First-principles data

At the r2SCAN+rVV10 level, rhombohedral potassium bismuth disulfide in No. 166 shows a density of 4.83 g/cm³, an energy above competing phases of -74 meV/atom and a cohesive energy of 3.36 eV/atom. At the r2SCAN meta-GGA level, rhombohedral Ba₇Ho₂Ti₇O₂₄ in No. 146 shows an electronic permittivity of 4.94, a lowest optical vibration at Γ of -60 cm⁻¹ and a highest vibration at Γ, with the longitudinal shift of 809 cm⁻¹. At the r2SCAN meta-GGA level, Ac2MgZrO6 in R-3 shows a volume of 14 Å³/atom. At the r2SCAN meta-GGA level, monoclinic KI₃Br₂ in No. 11 shows a density of 3.55 g/cm³, an energy above competing phases of 19 meV/atom and a cohesive energy of 1.91 eV/atom. At the r2SCAN with independent particles and G0W0's gap, where absorption reaches 1 per μm level, monoclinic BaSbS₃ in No. 14 (gap: G0W0, wavelength: 589, thickness: 500) (remark: by direct transitions alone, 0.07 eV above the indirect gap) shows a photon energy at which absorption reaches 1 per μm of 3.40 eV. At the r2SCAN meta-GGA level, trigonal Ti₃W₂Zn in No. 164 shows a magnetic moment of 0.0 μB/atom. According to r2SCAN+rVV10, tetragonal Sr₂PbLaI₃ in No. 123 has a magnetic moment of 0.0 μB/atom. At the r2SCAN meta-GGA level, hexagonal KNbTeS in No. 186 shows a formation energy of -1.0 eV/atom. At the r2SCAN+rVV10 level, chalcopyrite copper indium disulfide in No. 122 shows a theoretical band gap of 0.4 eV. Measurements on it find a band gap of 1.5 eV (chalcopyrite). At the HSE06 hybrid DFT level, orthorhombic PtGeSe in No. 29 shows a theoretical band gap of 0.9 eV. According to r2SCAN, from the optical spectrum, hexagonal InNbS₂ in No. 187 has a plasma energy of the free electrons of 3.23 eV. At the r2SCAN+rVV10, from the Fermi surface level, orthorhombic K₃Pd₃H₇ in No. 47 shows a mean plasma frequency of 4.47 eV. According to r2SCAN+rVV10, Na2CuP in Cmcm has a static dielectric constant of 14. At the DD-RSH-CAM with spin-orbit coupling level, monoclinic Na₃Ga₅S₆ in No. 12 shows a theoretical excess of the least direct gap over the band gap by DD-RSH-CAM of 0.05 eV. According to r2SCAN meta-GGA, rhombohedral HgHfO₃ in No. 167 has a density of 10.87 g/cm³, an energy above competing phases of 74 meV/atom and a cohesive energy of 5.44 eV/atom. According to DFT (PBEsol), cubic Li₃Ga in No. 225 has a density of 2.42 g/cm³ and a states at Fermi level of 0.39 per eV per atom.